Computed values

PBE0 run on monoclinic manganese phosphorus trisulfide (MnPS3) (C2/m, No. 12), [010], [100] shear strain component = +5.4% finished: net magnetization = 0.00 μB/atom
DFT (PBE) run on tetragonal Fe4BiP (P4mm, No. 99) finished: net magnetization = 0.00 μB/atom
DFT (LDA) run on rhombohedral Ni2H (R-3m, No. 166), ferromagnetic configuration finished: net magnetization = 0.08 μB/atom
DFT (PBE) run on VOBrI, ultrathin sheet finished: net magnetization = 0.25 μB/atom
DFT (LDA) run on hexagonal dinickel germanide (Ni2Ge) (P63/mmc, No. 194), in the unit cell of Ni2In finished: net magnetization = 0.00 μB/atom
DFT (PBEsol) run on LuFeAl2O6 (P4/mmm), at 2.5 GPa finished: net magnetization = 0.50 μB/atom
DFT (PBEsol) run on tetragonal Sr2RuSnO6 (P4/mcc, No. 124) finished: net magnetization = 0.20 μB/atom
DFT (PBE) run on tetragonal Ba3Ni4Si16 (I4/mmm, No. 139) finished: net magnetization = 0.00 μB/atom
DFT (PBE) run on tetragonal Gd2CoGa4Al4 (P4/mmm, No. 123), [110], [001] shear strain component = +1.2% finished: net magnetization = 1.25 μB/atom
rev-vdW-DF2 run on rhombohedral MnSnS3 (R3m, No. 160) finished: net magnetization = 0.55 μB/atom
DFT (r2SCAN) run on rhombohedral NaRuO2 (R-3m, No. 166) finished: net magnetization = 0.25 μB/atom
DFT (PBE) run on cubic Sc2Mn21C6 (Fm-3m, No. 225) finished: net magnetization = 0.64 μB/atom
DFT (PBE) run on orthorhombic NbNiB2 (Pnma, No. 62) finished: net magnetization = 0.00 μB/atom
DFT (PBE) run on RhCo4Ag (P-6), +4.5% biaxial strain in the (10-10) plane, other dimensions held finished: net magnetization = 1.34 μB/atom
DFT (r2SCAN) run on orthorhombic AgFeMnO4 (Pnma, No. 62) finished: net magnetization = 1.14 μB/atom
DFT (PBE) run on TiTa2NbCo8 (P3m1) finished: net magnetization = 0.25 μB/atom
PBE+U run on BiMn3O6 (P63mc) finished: net magnetization = 1.20 μB/atom
DFT (LDA) run on monoclinic FeCoPt (C2/m, No. 12), +1% (100) biaxial strain finished: net magnetization = 1.51 μB/atom
DFT (PBEsol) run on cubic Pd3Mn (Pm-3m, No. 221), in the unit cell of Ni3Mn finished: net magnetization = 0.96 μB/atom
vdW-DF-cx run on cubic KLaSnRuO6 (F-43m, No. 216) finished: net magnetization = 0.20 μB/atom
DFT (LDA) run on monoclinic IrRhCo2 (P2/m, No. 10) finished: net magnetization = 1.04 μB/atom
DFT (r2SCAN) run on tetragonal AgZnCrF6 (P42nm, No. 102) finished: net magnetization = 0.33 μB/atom
PW91 run on double perovskite Ba2LaIrO6 (R-3, No. 148), +2.4% (0001) biaxial strain finished: net magnetization = 0.20 μB/atom
LDA+U run on Cs2NaFeF6 (Fm-3m) finished: net magnetization = 0.50 μB/atom
DFT (PBE) run on CuAu-type NiPt, ferromagnetic configuration finished: net magnetization = 0.55 μB/atom [observed: NiPt (disordered, Fm-3m): saturation moment per atom = 0.25 μB (disordered, vibrating sample magnetometer)]
DFT (PBE) run on orthorhombic IrCuF8 (Imm2, No. 44) finished: net magnetization = 0.20 μB/atom
DFT (PBEsol) run on tetragonal MnFeNi2 (I-4m2, No. 119), +1.2% (001) biaxial strain (remark: not the ground state) finished: net magnetization = 1.78 μB/atom
DFT (r2SCAN) run on rhombohedral CoV3O7 (R-3, No. 148) finished: net magnetization = 0.00 μB/atom
DFT (PBEsol) run on iron thiogallate (FeGa2S4), ultrathin sheet, +1.5% in-plane biaxial strain finished: net magnetization = 0.55 μB/atom
PBE+U run on gaspéite (nickel carbonate) (remark: not the ground state) finished: net magnetization = 0.40 μB/atom
PBE+U run on orthorhombic CaCrMnO4 (Pmn21, No. 31) finished: net magnetization = 0.00 μB/atom
DFT (PBEsol) run on bcc Fe (Im-3m) finished: net magnetization = 2.10 μB/atom [observed: saturation moment per atom = 2.22 μB (bulk)]